Calculated properties

Q: What does vdW-DF-cx give for a Sb dopant on a Ge site (next to 4 Ir and 2 Pt) in Ir3PtGe4 (#6) (1 out of 16)?
A: The DOS near EF (about ±0.4 eV) is 0.313 states/eV per atom.

Task: estimate the WC result for an Ag dopant on an Ir site in TiIrAl5 (#123) (1 out of 4).
Answer: DOS near EF (about ±0.4 eV) 0.479 states/eV per atom

Q: What does PBEsol give for a neutral Ti monovacancy in TiCu2Sb (#123) (supercell of 32 atoms)?
A: The DOS near EF (about ±0.4 eV) is 0.528 states/eV per atom.

Task: estimate the PBEsol result for S substituting for Se (5-fold site) in Pd3Se4 (P-1) (1 in 20).
Answer: DOS near EF (about ±0.4 eV) 0.488 states/eV per atom

Q: What does PBEsol give for a Ti substitutional in hcp cobalt metal (dopant: Ti, 6.25%) (remark: doubtful)?
A: The DOS near EF (about ±0.4 eV) is 1.048 states/eV per atom, the spin polarization near the Fermi level is -38.84 %, the total spin moment ms of the cell is 20.67 μ_B and the maximum spin magnetic moment on a single atom is 1.533 μ_B.

Task: estimate the r2SCAN+rVV10 result for Zn substituting for Co in Y2CoNiB2N2 (P-4m2) (1 in 4).
Answer: DOS near EF (about ±0.4 eV) 0.340 states/eV per atom

Q: What does HSE06 give for Au substituting for Pd (site 2 of 3) in La2Pd4BiSb3 (P-4m2) (1 in 16)?
A: The DOS near EF (about ±0.4 eV) is 0.335 states/eV per atom.

Q: What does r2SCAN give for a neutral Pt vacancy in YPtAu2 (I-4m2) (36-atom cell)?
A: The DOS near EF (about ±0.4 eV) is 0.348 states/eV per atom.

Q: What does SCAN give for platinum dibismuthide (PtBi2) (#164)?
A: The DOS near EF (about ±0.4 eV) is 0.551 states/eV per atom.

Q: What does PBEsol give for an As dopant on a N site in MgNi2AuN (#123) (dopant: As, 16.7%)?
A: The DOS near EF (about ±0.4 eV) is 0.598 states/eV per atom.

Task: estimate the HSE06+D3(BJ) result for niobium(IV) selenide (NbSe2) (#194).
Answer: DOS near EF (about ±0.4 eV) 0.520 states/eV per atom

Q: What does PBEsol give for Sc3As2Se (#15)?
A: The DOS near EF (about ±0.4 eV) is 0.330 states/eV per atom.

Task: estimate the optPBE-vdW result for PtCu (#26).
Answer: DOS near EF (about ±0.4 eV) 0.695 states/eV per atom

Q: What does r2SCAN+rVV10 give for a Sb dopant on a Sn site (site 2 of 3) in Sn5Te7 (#164) (1 out of 15)?
A: The DOS near EF (about ±0.4 eV) is 0.472 states/eV per atom.

Q: What does r2SCAN give for a Cl dopant on an O site (site 2 of 4) in SrCaRu2O6 (#38) (1 out of 18)?
A: The DOS near EF (about ±0.4 eV) is 0.630 states/eV per atom.

Q: What does PBEsol give for a Cd dopant on a Mg site in CaMgIn (#139) (1 out of 10)?
A: The DOS near EF (about ±0.4 eV) is 0.656 states/eV per atom.